Computed values

Q: What does r2SCAN on r2SCAN+rVV10 geometries give for a surface Ga atom (bonded to 5 O; 1.7 Å below the adsorbate-free surface's top heavy atom) beside reacted AlEt3 (split into C4H10Al (on Ga and O) and C2H5 (on Ga)) on pristine β-Ga2O3(010) (adsorbed at a surface density of 0.73 × 10¹⁴ per cm²) (remark: the surface is metastable, as it has a lower form; other products may be lower)?
A: The Bader charge of Ga (ground state) is 1.94 e and the Bader charge of Ga (with the core hole, counting its charge) is 2.32 e.